Calculated properties

Q: What does HISS give for a K-for-La substitution (K_La) in CuLa2O4 (space group Cmce) (site fraction 1/8)?
A: The electronic DOS in a window of about ±0.4 eV centered on the Fermi energy is 0.083 states/eV per atom.

Task: estimate the GFN1-xTB (tight binding) result for InAl2P3 (space group Cc).
Answer: average volume per atom 23.0 A^3/atom

Task: estimate the GGA-PBEsol result for Ag substituting for Mg in MgSc2SnO6 (space group R3) (1 in 4).
Answer: substitution energy 6.49 eV

Task: estimate the MACE-MPA-0 (machine-learned potential) result for FeLaP2Ru (space group I-4m2).
Answer: average volume per atom 16.7 A^3/atom

Task: estimate the HSE result for AlClHgS (space group P3m1).
Answer: heat of formation -1.03 eV per atom

Q: What does GGA-PBEsol give for BaLaPd2Sb2 (space group P-3m1)?
A: The average volume per atom is 26.9 A^3/atom.

Task: estimate the SG4 result for Cu2CdGeTe4 (space group C2).
Answer: theoretical band gap Eg 0.00 eV

Task: estimate the optB88-vdW result for a neutral vacancy on the Se sublattice (V_Se) (site 5 of 5) in Nb2Se9 (space group C2/c) (44-atom supercell, Se-rich conditions) (remark: doubtful: it includes the strain energy of another functional's geometry).
Answer: formation enthalpy 0.88 eV

Q: What does RPA@r²SCAN give for C4MgSr (space group C2/m)?
A: The heat of formation is -0.01 eV per atom.

Task: estimate the r²SCAN result for the (010) facet of BrF2HgRb (space group P21/m) (7.3 Å thin film).
Answer: ionization potential 6.60 eV

Q: What does r²SCAN+D3(BJ) give for a Ti-for-Sc substitution (Ti_Sc) in BiO6ScSr2 (space group P21/c) (site fraction 1/4)?
A: The theoretical largest eigenvalue gap in the neighborhood of the Fermi level is 1.830 eV and the theoretical energy separation between the highest filled and lowest empty states is 0.000 eV.

Q: What does HSE give for the (101) facet of Ba3In2O4S2 (space group I4/mmm) (8.4 Å thin film)?
A: The theoretical minimum direct band gap is 1.618 eV.